First-principles data

| Compound | Symmetry | Case | Functional | Result |
|---|---|---|---|---|
| BaTe | Fm-3m | on the lattice of PbTe | PBE0 | computed energy band gap 1.77 eV |
| zinc-blende beryllium selenide | - | - | DFT-PBEsol | electron effective mass m* 0.34 m0 |